## the gas-phase silylation Rh(CH2CHCH2)3 + SiH2Cl2 → Rh(CH2CHCH2)2(SiHCl2) + CH3CHCH2
transition-state theory with Eckart tunneling on ωB97M-V//ωB97X-D3(BJ) results
remark: not checked against measurements
log10 per-collision reaction probability (HPL, 100 °C): -10.0
log10 per-collision reaction probability (HPL, 200 °C): -9.1
log10 per-collision reaction probability (HPL, 300 °C): -8.5
log10 per-collision reaction probability (HPL, 400 °C): -8.1

## gas-phase dissociative ionization e⁻ + SiMe(OMe) → SiMe⁺ + OCH3 + 2 e⁻
B2GP-PLYP-D3(BJ)//ωB97X-D3(BJ) results
remark: not checked against measurements
minimum energy thermochemically required for the reaction at 0 K: 11.67 eV